r2SCAN gives BeCd2S3SeZn (Pm) an average distance d_avg from Zn to the 4 nearest atoms of 2.359 Å and an average distance d_avg from Be to the 4 nearest atoms of 2.227 Å.